{"compound": "diamond cubic Si", "space_group": "Fd-3m", "system": "interstitial Co", "method": "r²SCAN with HSE06 band edges", "ε(+1/0) − E_v [eV]": 0.80, "E_c − ε(+1/0) [eV]": 0.35, "measured": "Si (Fd-3m): defect level above the valence band 0.31 eV (for Co, donor, assigned to interstitial Co, site assignment unconfirmed)"}
{"compound": "MgAl2O4 spinel", "space_group": "Fd-3m", "system": "vanadium substituting for magnesium", "method": "DFT-HSE06", "zero-phonon transition energy for hole capture by the q = 0 defect [eV]": 5.03, "Franck-Condon shift d_FC for capture of a hole by a center of charge 0 [eV]": 1.33, "avg. phonon energy (h⁺ capture at q = 0) [meV]": 86, "lower limit of the Huang-Rhys parameter for hole capture at q = 0": 15.5, "classical barrier height E_b for nonradiative h⁺ capture at q = 0 [eV]": 2.58, "E_em (radiative h⁺ capture, initial charge 0) [eV]": 3.71}
{"compound": "CaZnO2", "space_group": "Pna2_1", "system": "lithium substituting for zinc", "method": "DFT-HSE06", "ε(+1/-1) − E_v [eV]": 0.93, "E_c − ε(+1/-1) [eV]": 2.92}
{"compound": "LiPrO2", "space_group": "P2_1/c", "system": "magnesium substituting for lithium, at the defect's most favorable μ limit", "method": "r²SCAN with HSE06 band edges", "E_f(q = +1, E_F = E_VBM) [eV]": -3.06}